First-principles data

We ran LDA on MgAl2Se2S2 (space group C2) and found that its hole effective mass (harmonic mean over directions) is 1.037 mₑ and its mixing energy relative to MgAl2Se4 and MgAl2S4 in the I-42m structure is 1.950 meV atom⁻¹. We ran rVV10 on Ta substituting for V (6-fold site) in Mo2V2STe7 (space group P3m1) (1 in 6) and found that its ΔE_sub is 0.07 eV. When a (010) slab of TaKO3 (space group C2/c) (10.6 Å thick film) is calculated with HISS, the electron affinity (EA) is 2.09 eV. We ran PBEsol on Ba substituting for Y in AlB2-type YB2 (space group P6/mmm) (1 in 8) and found that its density of states N(E) averaged over approximately E_F ± 0.4 eV is 0.434 states/eV per atom. We ran r2SCAN on a (100) slab of ordered Cd0.2Hg0.8S0.2Se0.8 (space group Imm2) (8.6 Å thick film) and found that its surface formation energy is 0.21 J/m². When a (0001) slab of Ga4Co3 (space group R-3m) (6.4 Å thick film) is calculated with r2SCAN+rVV10, the surface formation energy is 1.79 J/m². When a (11-20) slab of AuLaO (space group R-3m) (4.1 Å thick film) is calculated with r2SCAN, the surface formation energy is 0.74 J/m². When ZrRuFeSn (space group F-43m) is calculated with MACE-MPA-0 (machine-learned potential), the min. optical phonon freq. at Γ (imag. as negative) is 186.3 cm^-1. We ran r2SCAN+SOC on Pt2Zr2Mg (space group P4/mbm) and found that its density of states N(E) averaged over approximately E_F ± 0.4 eV is 0.601 states/eV per atom. When a (10-10) slab of RhTiP (space group P-62m) (16.2 Å thick film) is calculated with HSE06, the calculated E_gap is 0.00 eV. When a (10-10) slab of LaNa3Cl6 (space group R-3) (8.1 Å thick film) is calculated with r2SCAN+rVV10 (remark: doubtful: the cell, or its vacuum, may be too small for this result), the surface formation energy is 0.26 J/m². We ran r2SCAN on Si2GeO6 (space group C2) and found that its mean separation ⟨d⟩ between silicon and its 4 closest neighbors is 1.619 Å and its mean separation ⟨d⟩ between germanium and its 4 closest neighbors is 1.737 Å. When Pb_{Ga} in Al5Ga (space group P-3m1) (1 of 4 replaced) is calculated with MACE-MPA-0 (machine-learned potential), the ΔE_sub is 1.23 eV. We ran OFR2 on SnAuPdSb (space group P3m1) (remark: doubtful: it includes the strain energy of another functional's geometry) and found that its enthalpy of formation is -0.30 eV/atom. When neutral V_{O} (site 2 of 3) in FeScLa2O6 (space group P-1) (30-atom supercell) is calculated with HSE06 (remark: not the ground state), the calculated width of the largest electronic gap close to E_F is 0.982 eV, the calculated highest occupied to lowest unoccupied eigenvalue gap is 0.564 eV, the net μ_spin per cell is 13 μB and the maximum local spin moment is 4.135 μB. We ran r2SCAN on neutral V_{Te} (next to 2 Be and 2 Cd) in Cd2BeSeTe2 (space group Imm2) (30-atom supercell) and found that its mean outward relaxation of the nearest neighbours around the defect is -0.093 Å and its greatest distance moved by any host atom is 0.841 Å.